Calculated properties

compound & case & method & remark & result \\
\hline
amorphous SiO$_2$ with an OH coverage of 4.1 nm⁻² & etch step (*O)2SiF2 + HF(g) → (*O)SiF3 + *OH (HF breaking the Si-O back bond), initial first coordination shell of one Si: F at 1.58, 1.58 Å and O at 1.59, 1.61 Å, in-plane cell area 1.45 nm² & r2SCAN+rVV10 & not checked against measurements; one patch of a glass that a learned potential made; one site of one small amorphous model; the surface is metastable, as it has a lower form & adsorption energy before reaction (negative if bound) -0.39 eV; reaction energy (from the separated reactants to the product) -0.34 eV; reaction energy (from the separated reactants to the product, at the best site found) -0.55 eV \\
otherwise H-covered Si(001)-2×1 & reaction Si3H8(g) → Si2H5* + SiH3* (dissociative adsorption) at the two atoms of one dimer (bare Si and bare Si), 2.36 nm² cell & rev-vdW-DF2//r2SCAN+rVV10 & not checked against measurements & adsorption energy before reaction (negative if bound) -0.58 eV; reaction energy (from the separated reactants to the product) -2.60 eV \\